Formula, Symmetry, System, Method, Work function [eV]
(100) SrNiAgGe surface, "P4/nmm, #129", 5.9 Å thick film, r²SCAN, 2.80